crystal	space group	system	theory	remark	result	measured
RhCuAl4	I422, tetragonal	+2% [001] uniaxial strain	GGA-PBE	doubtful: the k-mesh, or the interpolation on it, may be too coarse	N(E) within ~0.2 eV of EF 0.385 states/eV per atom	-
paraelectric lithium metaniobate	R-3c, rhombohedral	-	rSCAN	-	calculated smallest direct gap 3.114 eV	LiNbO3 (R3c): smallest direct gap = 4.0 eV (single crystal, 298 K, direct transition)
hcp Ag	P63/mmc	+1.5% biaxial strain in the (11-20) plane	r2SCAN+D3(BJ)	-	N(E) within ~0.2 eV of EF 0.275 states/eV per atom; Fermi velocity averaged over the Fermi surface 13.98 10⁵ m/s	-
NaTi2O3	P-3m1, trigonal	-	LDA	-	N(E) within ~0.2 eV of EF 0.342 states/eV per atom	-
Ga2Al4N3Sb3	P3m1, trigonal	at 2 GPa	LDA	-	N(E) within ~0.4 eV of EF 0.286 states/eV per atom	-
SnSiO4	C2, monoclinic	+1.6% uniaxial deformation along [010], cell otherwise fixed	LDA	-	conduction-band effective mass 0.75 m_e	-
CsCl-type caesium bromide	Pm-3m, cubic	at 4 GPa	PBEsol+D3	-	conduction-band effective mass 0.45 m_e	-
Al4PAs2Sb	P3m1	-	r²SCAN	-	single-crystal elastic constant C33 156.2 GPa; single-crystal elastic constant C44 33.36 GPa; Hill-averaged Poisson ratio 0.261; calculated Vickers hardness (empirical relation) 6.190 GPa; longitudinal sound speed in the polycrystalline material 5.950 km/s; polycrystalline shear wave velocity 3.383 km/s	-
Hf4Cr2CN	P-3m1	-	TPSS	doubtful: it includes the strain energy of another functional's geometry	ΔEf -0.47 eV/atom	-
WSn2	P6222	-	PET-MAD-S 1.6 (machine-learned potential)	-	average volume per atom 19.2 Å³ per atom	-
TaNbO5	P1	P1 order with 67% unlike pairs	HSE06@PBE	doubtful: the cells may differ in a second way, such as a distortion that only some of them made, so their differences needn't come from the stated change	calculated bandgap 4.00 eV	-
GeBiSbTe4	-	freestanding sheet	WC	doubtful	electron affinity (EA) 4.24 eV	-